Calculated properties

amorphous InGaZnO4 of low density (4.75 g/cm³), O atom (neighbours Zn at 2.08 Å (which has 4 O), In at 2.08 Å (5 O), In at 2.12 Å (4 O), Ga at 2.12 Å (5 O)), defect-free, quenched sample 6 / r²SCAN ΔSCF (remark: not checked against measurements; a learned potential made the glass) / O 1s core-level binding energy shift relative to the O average in the defect-free film 0.03 eV